Calculated properties

- C2CrN2Ti3 (space group P3m1), on the lattice of CrMo3C2N2: MACE-MPA-0 (machine-learned potential) elastic stiffness coefficient c44 81.98 GPa, Hill-averaged Poisson ratio 0.315, polycrystalline longitudinal elastic wave velocity vl 9.126 km/s, isotropic aggregate VS 4.739 km/s, Debye temperature derived from elastic moduli 739.9 K
- MnPt3Ni4 (space group P4/mmm), -1% biaxial strain in the (001) plane: HSE12s (remark: not the ground state) density of states within about 0.2 eV of the Fermi energy 0.305 states/eV per atom, spin polarization P close to the Fermi level -34.68 %, largest on-site spin moment 4.076 Bohr magnetons
- BaCd3O6Sr2 (space group C2): GGA-PBEsol electron band mass 0.36 m_e
- Au4Mo (space group C2/m), +2% biaxial strain in the (010) plane: WC density of states within about 0.4 eV of the Fermi energy 0.839 states/eV per atom, largest on-site spin moment 1.337 Bohr magnetons